First-principles data

r²SCAN+rVV10 predicts that Sb2TeSe2 (R-3m, #166) has an average electron effective mass of 0.14 m_e. r²SCAN+U predicts that MnFe2(PO4)3 (Pm, #6) has an average electron effective mass of 3.70 m_e. r2SCAN predicts that CsNdF4 (P4/mmm, #123) has an average electron effective mass of 0.82 m_e. r²SCAN+rVV10 gives K3USb2Se6 (C2/m, #12) an average electron effective mass of 0.73 m_e. r²SCAN+rVV10 gives K3InBi2 (Ibam, #72) an average electron effective mass of 0.11 m_e. r²SCAN+U predicts that Co4Nb2O9 (P-3c1) has an average electron effective mass of 5.30 m_e. r²SCAN+rVV10 predicts that RbK2P (Fm-3m) has an average electron effective mass of 0.21 m_e. r2SCAN predicts that Ba4PaRu3O12 (Cm) has an average electron effective mass of 7.90 m_e. r2SCAN gives Ga2Sn2S5 (Pna2_1, #33) an average electron effective mass of 0.59 m_e. r²SCAN+rVV10 predicts that magnesium telluride (P4_2/mnm, #136) has an average electron effective mass of 0.21 m_e. r²SCAN+rVV10 predicts that K3Na3CdCl8 (R-3m, #166) has an average electron effective mass of 0.54 m_e. r²SCAN+rVV10 gives C12H10Cl2NNaO5 (P-1, #2) an average electron effective mass of 9.80 m_e. r²SCAN+rVV10 predicts that Rb2InHCl6 (Cm) has an average electron effective mass of 0.63 m_e. r2SCAN gives Sr3CuNb2O9 (C2/m) an average electron effective mass of 3.00 m_e. r2SCAN predicts that Rb3PtH5 (P4/mbm, #127) has an average electron effective mass of 1.10 m_e. r²SCAN+rVV10 gives Cs2LiNp3S8 (P1, #1) an average electron effective mass of 3.10 m_e. r2SCAN gives WTeO6 (R-3, #148) an average electron effective mass of 0.63 m_e. r²SCAN+rVV10 gives Cs2AgYI6 (Fm-3m, #225) an average electron effective mass of 0.43 m_e. r2SCAN gives alpha′-Ca(BH4)2 (I-42d) an average electron effective mass of 0.91 m_e. r2SCAN gives Ca10V6O25 (P-6) an average electron effective mass of 26.00 m_e. r²SCAN+rVV10 predicts that Tl2OsCl6 (I4/mmm) has an average electron effective mass of 5.70 m_e. r²SCAN+rVV10 gives NaBaAs (P-62m, #189) an average electron effective mass of 0.35 m_e. r2SCAN gives Li2SrAsH (Cmcm, #63) an average electron effective mass of 0.80 m_e. r²SCAN+rVV10 gives NaBaAgSnSe4 (I-4) an average electron effective mass of 0.28 m_e. r2SCAN predicts that NaTl2PuF6 (C2/m, #12) has an average electron effective mass of 0.53 m_e. r²SCAN+rVV10 predicts that C18H24MgN2O10 (P-1, #2) has an average electron effective mass of 10.00 m_e. r2SCAN predicts that BiZr3F15 (P-1, #2) has an average electron effective mass of 11.00 m_e. r²SCAN+U gives Zn2MnWO6 (R3, #146) an average electron effective mass of 2.00 m_e. r2SCAN predicts that CsAgTiF6 (P312, #149) has an average electron effective mass of 27.00 m_e. r2SCAN gives Li3Pm2TbSe6 (C2/m) an average electron effective mass of 0.44 m_e. r²SCAN+rVV10 predicts that C6H14MgN8O14 (P-1, #2) has an average electron effective mass of 5.20 m_e. r²SCAN+rVV10 predicts that RbPaOCl4 (C2/m, #12) has an average electron effective mass of 39.00 m_e.